| crystal | space group | system | theory | remark | result |
|---|---|---|---|---|---|
| tetragonal MgLa3Y2 | No. 123 | -1.5% uniaxial strain along [110] | DFT-PBEsol | - | lattice constant a 3.608 Å; lattice constant c 14.64 Å; density 5.391 g/cm³; mean distance to the nearest neighbour 3.487 Å; shortest distance from Mg to its first shell of neighbours 3.415 Å; longest distance from Mg to its first shell of neighbours 3.608 Å |
| ZnCd4S2Te3 | R3m | - | DFT (r2SCAN) | - | hole mass (harmonic mean over directions) 0.278 m_e |
| orthorhombic BaZnIn2Ge | No. 44 | - | PET-OMat-S (machine-learned potential) | - | volume 27.2 Å³/atom |
| orthorhombic Sc3W2Se | No. 71 | - | DFT (r2SCAN) | - | lowest optical phonon at the zone centre (negative if imaginary) -106.9 cm⁻¹ |
| hexagonal Ni2Sn3 | No. 194 | - | MS2 | - | formation energy -0.29 eV/atom |
| cubic Rh3In | No. 221 | - | SG4 | - | lowest optical phonon at the zone centre (negative if imaginary) 128.5 cm⁻¹ |
| cubic ScRh2In | No. 225 | - | MACE-MPA-0 (machine-learned potential) | without LO-TO splitting | highest zone-center phonon frequency 204 cm-1 |
| rhombohedral Ca4N2HCl | No. 166 | - | DFT-PBEsol | - | calculated smallest direct gap 2.171 eV |